DFT results

rhombohedral LiAsO₃ (lithium metaarsenate) (R3c, no. 161) (spin-restricted) was studied in HSE06+D3, where its calculated direct gap Eg^dir equals 3.94 eV and its density equals 5.26 g/cc. Experiment gives LiAsO3 (C2/c) a density of 3.66 g/cm³ (single crystal, pycnometry).
Within HSE06+D3, monoclinic Ag₂CdSiSeS₃ (Cm, no. 8) is found to have a calculated direct gap Eg^dir of 2.12 eV, a density of 4.97 g/cc and a formation energy ΔEcp relative to the most competing phases of 25 meV/atom.